Simulation summary

formula; space group; system; functional; remark; result; observed
Fe2MoO6; P-1, no. 2; -; r2SCAN+U; -; net spin moment 0.0 μB/atom; -
AgCa4O5; C2/m, no. 12; double counting: following, bands: r2scan, kelvin: 600; r2SCAN+DMFT at 600 K, paramagnetic; -; "largest long-lived local moment of the paramagnet along a single axis from dynamical mean-field theory 0.56 μB; largest single-axis instantaneous local moment from dynamical mean-field theory 0.77 μB"; -
GeMoO5; P21/c; -; r2SCAN+rVV10; -; formation energy from the elements -2.0 eV atom⁻¹; -
BOs5Re4; P-6m2, no. 187; -; LDA; -; V/N 13 A^3/atom; -
Mn3B4; Immm; -; r2SCAN; -; "crystal density 6.07 g/cm3; E_hull (compound itself excluded from the hull) 20 meV atom⁻¹; atomization energy per atom 5.31 eV atom⁻¹; DOS at the Fermi level 0.26 per eV per atom"; density 5.99 g/cm³ (X-ray density)
Cu3O8TaTi2; P2/m, no. 10; -; r2SCAN; -; "mean discharge potential against lithium with a lower cut-off of 0.05 V 0.95 V; Li storage capacity down to 0.05 V 720 mAh/g; ΔV/V (Li half-cell, discharged to 0.05 V) 55 %"; -
In2NbRuSn3; Cmce, no. 64; -; r2SCAN; -; formation energy from the elements 0.0 eV atom⁻¹; -
aluminum monoxycarbide (Al2CO); Pna21, no. 33; (110) surface; r2SCAN; may be polar; surface energy γ 1.9 J/m2; -
HfO5Ti2; Cc, no. 9; -; r2SCAN+U; -; "highest magnetic moment on any atom 0.64 μB; magnetisation μ_0M 0.00 T; lowest energy among non-FM spin configurations, referenced to FM -11 meV per magnetic atom"; -
GaMnPd; I4mm, no. 107; -; r2SCAN; -; lowest energy among non-FM spin configurations, referenced to FM 11 meV per magnetic atom; -
I2PtSr2; P-3m1, no. 164; -; r2SCAN+rVV10; -; "crystal density 5.55 g/cm3; E_hull (compound itself excluded from the hull) 143 meV atom⁻¹; atomization energy per atom 3.94 eV atom⁻¹"; -
AIS (AgInS2); R-3m, no. 166; -; r2SCAN; -; "rigidity modulus 20 GPa; modulus of elasticity 55 GPa"; -
Sb3Zr4; I-43d, no. 220; (321) surface; r2SCAN; -; surface energy γ 1.3 J/m2; -
MnN3Th; Pm-3m, no. 221; -; PBEsol; -; "highest magnetic moment on any atom 1.43 μB; magnetisation μ_0M 0.00 T; abs(P(E_F)) 0.00 %; lowest energy among non-FM spin configurations, referenced to FM -103 meV per magnetic atom"; -
AgLi2O4Si; I-42m, no. 121; -; r2SCAN; -; "crystal density 4.11 g/cm3; E_hull (compound itself excluded from the hull) 70 meV atom⁻¹; atomization energy per atom 4.78 eV atom⁻¹"; -
O6RuV2; P21, no. 4; -; r2SCAN+U; -; "highest magnetic moment on any atom 0.82 μB; magnetisation μ_0M 0.00 T"; -